First-principles data

When monoclinic LaAg$_5$S$_4$ (space group C2/m) is calculated with r2SCAN-L, the m$_e$* is 0.15 m_0.